Computed values

Task: estimate the r2SCAN on r2SCAN+rVV10 geometries result for a surface Hf atom (bonded to 6 O, and to Cl of the adsorbate; 1.9 Å below the adsorbate-free surface's top heavy atom; one of 2 alike) beside intact adsorbed MoOCl4 on surface-hydroxylated m-HfO$_{2}$($\bar{1}$11) (2.3 OH_t and 2.3 OH_br per nm²) (areal coverage of 0.76 per square nanometer) (remark: partly dissociated, with a bond stretched by over 18%; a bond of the surface opens).
Answer: initial-state Bader charge of Hf (no core hole) 2.64 e, Bader charge of Hf with the core hole (hole charge included) 2.77 e and highest minus lowest initial-state Hf 4f7/2 core-level shift (CLS) among like atoms 0.26 eV

Q: What does LAK give for C14 Be$_{2}$Re (remark: not checked against measurements)?
A: The total Fermi surface area, summed over both spins is 32.2 Å⁻², the ⟨v$_{F}$⟩ is 6.70 ×10⁵ m/s and the N(E$_{F}$) is 0.318 states/(eV atom).

Task: estimate the RPBE//rev-vdW-DF2 result for the reaction Mo(N(CH3)2)4* + H* → Mo(N(CH3)2)3* + HN(CH3)2* on Mo/N-terminated β-Mo2N(001) (remark: a lower path, on which other bonds change too, may exist).
Answer: activation energy relative to the separately adsorbed reactants 1.27 eV

Task: estimate the r2SCAN result for an O atom (neighbours Ga at 1.85 Å (which has 3 O), Ga at 1.88 Å (4 O), In at 2.27 Å (5 O); 2.92 Å from the defect) at an O vacancy (charge +1; the missing O was bonded to 2 Ga and 1 Zn; nearest metals Ga at 1.7 Å, Ga at 1.9 Å, Zn at 2.3 Å, Ga at 3.6 Å and In at 3.8 Å) in amorphous InGaZnO4 of low density (4.75 g/cm³) (remark: a learned potential made the glass; this form is never the stable one in HSE06).
Answer: s-projected atomic spin population (PAW sphere) 0.005 electrons and n$_{p}$↑ − n$_{p}$↓ within the atomic PAW sphere 0.051 electrons

Q: What does r2SCAN+rVV10 give for 3-atom copper cluster on the (111) surface of copper (unreacted with the surface) (remark: this method missed its lab check)?
A: The energy of the heaped or upright form less the flat-lying form is 1.18 eV.

Q: What does RPBE//rev-vdW-DF2 give for MoOCl$_{4}$* dissociation to MoCl$_{4}$* + O* over the hexagonal MoSi$_{2}$(10$\bar{1}$1) surface with Si termination (remark: this method puts whole depositions too far uphill; the surface itself rearranges)?
A: The reaction energy with each species adsorbed separately is -0.10 eV.

Q: What does transition-state theory on HSE06-D3(BJ)//r2SCAN+rVV10 give for the reaction O-H* + Ru(cymene)(chd) → O-Ru(chd)(cymene·H)* (Ru(cymene)(chd) = (1,3-cyclohexadiene)(p-cymene)ruthenium) at a full inhibitor layer of acetic acid (bound by AcOH + OH* → C2H3O2* + H2O; 0.7 per nm²) on methylated amorphous SiO$_{2}$ as a model for SiOCH, with 2.8 Si–CH$_{3}$ nm⁻² and 1.4 OH nm⁻² (lateral cell area 1.45 nm², under 10 Pa of gas) (remark: not checked against measurements; an unconfirmed saddle; one patch of a glass that a learned potential made; the product can fall back, so it assumes a further step that takes 1 s; the slab may have a lower form; with estimated vibrations)?
A: The log10 of the net rate per site in s⁻¹ at 150 °C, for this reaction in the absence of competing ones is -26.4, the log10 of the net rate per site in s⁻¹ at 250 °C, for this reaction in the absence of competing ones is -24.5 and the log10 of the net rate per site in s⁻¹ at 350 °C, for this reaction in the absence of competing ones is -23.2.

Q: What does r2SCAN+rVV10 give for the SnS-type SnTe monolayer (+4% equibiaxial strain, relaxation seeded with a polar structure) (remark: not checked against measurements)?
A: The 2D stress in the armchair direction (tensile positive) is 1.10 N/m and the stress along the zig-zag direction (2D, positive for tension) is 1.89 N/m.

Task: estimate the r2SCAN result for substitutional hydrogen on an oxygen site, H_O, in amorphous indium gallium zinc oxide (In:Ga:Zn = 10:1:1) (mean over sites, Fermi level at the conduction band minimum, against ½O$_{2}$ and ½H$_{2}$) (remark: a learned potential made the glass; not checked against measurements; some of its traps are shallow in r2SCAN, and may ionise in a larger cell).
Answer: E$_{form}$, charge state -1 5.23 eV

Q: What does r2SCAN+rVV10//rev-vdW-DF2 give for HCOO* → CO$_{2}$* + H* on Mo(110) (remark: the same calculation in rev-vdW-DF2 missed its lab check)?
A: The E$_{TS}$ − E$_{IS}$, with the adsorbed reactant as initial state is 0.66 eV.

Task: estimate the transition-state theory with Eckart tunneling on CCSD(T)//ωB97X-D3(BJ) result for the gas-phase silylation TaF5 + SiH4 → Ta(SiH3)F4 + HF (remark: not checked against measurements; its basis overbinds saddles with such heavy atoms, so the barrier is probably too low).
Answer: log10 k$_{HPL}$ at 100 °C (k in cm³/molecule/s) -39.1, log10 k$_{HPL}$ at 200 °C (k in cm³/molecule/s) -33.4, log10 k$_{HPL}$ at 300 °C (k in cm³/molecule/s) -29.6 and log10 k$_{HPL}$ at 400 °C (k in cm³/molecule/s) -26.9

Q: What does transition-state theory on optB88-vdW//r2SCAN+rVV10 give for the reaction [C4H9O3P]H* + Ru(EtCp)2 → [C4H9O3P]Ru(EtCp)* + EtCpH (Ru(EtCp)2 = bis(ethylcyclopentadienyl)ruthenium) at a full inhibitor layer of butylphosphonic acid (bound by BuPO3H2 + OH* → PC4H10O3* + H2O; 5.4 per nm²) on amorphous Al$_{2}$O$_{3}$ with 7.2×10¹⁴ OH/cm² (lateral cell area 1.11 nm², under 10 Pa of gas) (remark: not checked against measurements; an unconfirmed saddle; one patch of a glass that a learned potential made; the reference layer relaxed to a lower form; the slab has a lower form; with estimated vibrations)?
A: The Arrhenius activation energy referenced to the adsorbed state at 250 °C is 3.31 eV, the decadic logarithm of the rate coefficient in s⁻¹ for reaction out of the adsorbed state at 250 °C is -20.0, the log10 of the back-reaction rate constant in s⁻¹ at 250 °C is 7.6 and the decadic logarithm of the reaction probability per incident molecule at 250 °C is -29.8.

Task: estimate the scalar-relativistic ωB97M-V result for a pair of neutral Mg and Ge atoms in vacuum (lowest electronic state obtained, classical binary collision, repulsive part of the potential only, energy in the centre-of-mass frame) (remark: not checked against measurements).
Answer: momentum-transfer cross section at 100 eV 3.03 Å², momentum-transfer cross section at 300 eV 1.76 Å², momentum-transfer cross section at 1000 eV 0.863 Å² and momentum-transfer cross section at 3000 eV 0.395 Å²

Task: estimate the LAK ΔSCF on r2SCAN geometries result for an In atom (with a share of the trapped electrons; neighbours O at 2.15, 2.22, 2.26, 2.27 and 2.30 Å; nearest metal In at 2.81 Å; 2.7 Å from the defect) at interstitial H (charge -1; as a hydroxyl; nearest metals Zn at 2.3 Å, Ga at 2.5 Å, In at 2.7 Å, In at 2.7 Å and In at 2.7 Å) in a-InGaZnO (In:Ga:Zn = 3:2:1) (remark: not checked against measurements; a learned potential made the glass; it may ionize in a larger cell; metals trap two of the electrons, and in HSE06 such forms are almost never as stable as charge +1; includes a lasting rearrangement of the glass; without the cell's charged background, about 0.2 eV higher per unit of positive charge).
Answer: In 3d chemical shift in binding energy, referenced to the average of all In sites in the defect-free film -0.52 eV

Task: estimate the RPBE//rev-vdW-DF2 result for the surface reaction Al(C$_{2}$H$_{5}$)$_{3}$Br_ads → Al(C$_{2}$H$_{5}$)$_{3}$_ads + Br_ads on Al$_{3}$Sc(111), Al/Sc termination (remark: this method puts whole depositions too far uphill).
Answer: reaction energy with each species adsorbed separately -0.20 eV

Q: What does harmonic transition-state theory on r2SCAN+rVV10//rev-vdW-DF2 give for the reaction Ti(NH)I3* → TiI3* + NH* on N/Ti-terminated TiN(100) (remark: the same calculation in rev-vdW-DF2 missed its lab check on barriers)?
A: The log10 k$_{f}$(200 °C) in s⁻¹ is -15.9, the log10 k$_{f}$(300 °C) in s⁻¹ is -10.8, the log10 k$_{f}$(400 °C) in s⁻¹ is -7.2 and the log10 of the reverse rate coefficient in s⁻¹ per surface site at 300 °C, for unit coverages of the reacting species is 5.2.